Simulation summary

r2SCAN predicts that DyAsSe (Pnma) (at 300 K) has a frequency below which phonons contribute 50% of κ_L in 100 nm grains of 87 cm^-1 and a frequency below which phonons contribute 90% of κ_L in 100 nm grains of 153 cm^-1.